compound & system & method & remark & log10 of the desorption rate constant in s⁻¹ (200 °C) & log10 of the desorption rate constant in s⁻¹ (300 °C) & log10 of the desorption rate constant in s⁻¹ (400 °C) \\
\hline
cyclic CH2CH2CH2CHCH adsorbed on Al-terminated Al3Ta(110) & - & detailed balance with unit sticking on rev-vdW-DF2 & this method missed its lab check on binding energies & 11.4 & 12.5 & 13.2 \\
surface-bound CH3CH(CH3)NH2 on aluminum-terminated θ-CuAl2(001) & - & detailed balance with unit sticking on RPBE//rev-vdW-DF2 & the same calculation in rev-vdW-DF2 missed its lab check on binding energies & 12.2 & 12.9 & 13.5 \\
MoOCl2 adsorbed on Si-terminated tetragonal MoSi2(112) & - & detailed balance with unit sticking on r²SCAN+rVV10//rev-vdW-DF2 & the same calculation in rev-vdW-DF2 missed its lab check on binding energies; some starts fell apart, so it may be short-lived & -26.2 & -18.4 & -12.9 \\
adsorbed CH2NH on Al/Rh-terminated RhAl(110) & - & detailed balance with unit sticking on rev-vdW-DF2 & this method missed its lab check on binding energies & 3.8 & 6.2 & 7.9 \\
Si(CH3)3(N(C(CH3)(NCH3))(CH3))/Cu(111) & - & detailed balance with unit sticking on optB88-vdW//rev-vdW-DF2 & the same calculation in rev-vdW-DF2 missed its lab check on binding energies & 7.7 & 9.6 & 11.0 \\
cyclo[CH2CH2CH2CH2CH2](ads) on Ru(10-11) & - & detailed balance with unit sticking on rev-vdW-DF2 & this method missed its lab check on binding energies & 8.9 & 10.1 & 10.9 \\
tmeda adsorbed on Si-terminated CoSi2(111) & tmeda: tetramethylethylenediamine & detailed balance with unit sticking on optB88-vdW//rev-vdW-DF2 & the same calculation in rev-vdW-DF2 missed its lab check on binding energies & 2.4 & 5.2 & 7.2 \\
NiO on the (111) surface of nickel & - & detailed balance with unit sticking on optB88-vdW//rev-vdW-DF2 & the same calculation in rev-vdW-DF2 missed its lab check on binding energies & -25.8 & -18.4 & -13.2 \\
O2 on the silicon-terminated (021) surface of C49-phase TiSi2 (lattice parameters a < c < b) & - & detailed balance with unit sticking on RPBE//rev-vdW-DF2 & the same calculation in rev-vdW-DF2 missed its lab check on binding energies; some starts fell apart, so it may be short-lived & -5.2 & -1.5 & 1.1 \\
C2H6 adsorbed on the N-terminated (10-11) surface of ε-TaN & - & detailed balance with unit sticking on optB88-vdW//rev-vdW-DF2 & the same calculation in rev-vdW-DF2 missed its lab check on binding energies & 9.2 & 10.2 & 10.8 \\
PF3 adsorbed on Al-terminated RuAl(100) & - & detailed balance with unit sticking on RPBE//rev-vdW-DF2 & the same calculation in rev-vdW-DF2 missed its lab check on binding energies; an adsorbate has partly split; some starts fell apart, so it may be short-lived & 2.8 & 5.1 & 6.6 \\
Si2H6 adsorbed on Ni-terminated δ-Ni2Si(100) (axes b < a < c) & - & detailed balance with unit sticking on optB88-vdW//rev-vdW-DF2 & the same calculation in rev-vdW-DF2 missed its lab check on binding energies & -11.1 & -6.0 & -2.5 \\
Rh(EtCp)(CO)2 adsorbed on Rh(111) & - & detailed balance with unit sticking on optB88-vdW//rev-vdW-DF2 & the same calculation in rev-vdW-DF2 missed its lab check on binding energies & -17.1 & -10.9 & -6.6 \\
atomic I adsorbed on Ru/Si-terminated CsCl-type RuSi(110) & - & detailed balance with unit sticking on rev-vdW-DF2 & this method missed its lab check on binding energies & -14.7 & -9.7 & -6.2 \\
adsorbed CH3CH2CH2CH3 on Ni/Si-terminated NiSi(111) & - & detailed balance with unit sticking on rev-vdW-DF2 & this method missed its lab check on binding energies & 11.4 & 12.0 & 12.4 \\
SiClI3 on Si-terminated TaSi2(10-12) & - & detailed balance with unit sticking on optB88-vdW//rev-vdW-DF2 & the same calculation in rev-vdW-DF2 missed its lab check on binding energies & 9.6 & 10.8 & 11.7 \\
Ir(MeCp)(cod) adsorbed on Ir(211) & cod: 1,5-cyclooctadiene & detailed balance with unit sticking on RPBE//rev-vdW-DF2 & the same calculation in rev-vdW-DF2 missed its lab check on binding energies & 7.4 & 9.6 & 11.1 \\
Al(CH3)Cl2 on Al-terminated γ-TiAl(110) & - & detailed balance with unit sticking on rev-vdW-DF2 & this method missed its lab check on binding energies & -0.5 & 2.5 & 4.6 \\
c-C5H6 adsorbate on the (110) facet of W & - & detailed balance with unit sticking on optB88-vdW//rev-vdW-DF2 & the same calculation in rev-vdW-DF2 missed its lab check on binding energies & -7.5 & -3.1 & 0.0 \\
AlH2Cp adsorbed on Al-terminated Al3Ti(110) & - & detailed balance with unit sticking on rev-vdW-DF2 & this method missed its lab check on binding energies & -5.3 & -1.2 & 1.6 \\
Al(CH3CH(CH2)CH3)F2 fragment on the aluminum/Ni-terminated NiAl(110) surface & - & detailed balance with unit sticking on r²SCAN+rVV10//rev-vdW-DF2 & the same calculation in rev-vdW-DF2 missed its lab check on binding energies & -4.5 & -0.6 & 2.1 \\
cyclo[C(CHCH2)CHCHCHCHCH](ads) on Mo(110) & - & detailed balance with unit sticking on RPBE//rev-vdW-DF2 & the same calculation in rev-vdW-DF2 missed its lab check on binding energies & -0.9 & 2.7 & 5.2 \\
adsorbed CH3CHCH2 on Al/Co-terminated CoAl(110) & - & detailed balance with unit sticking on rev-vdW-DF2 & this method missed its lab check on binding energies & 3.3 & 5.8 & 7.6 \\
SiH3CH3 on Si-terminated Mo3Si(110) & - & detailed balance with unit sticking on rev-vdW-DF2 & this method missed its lab check on binding energies & 2.0 & 4.6 & 6.3 \\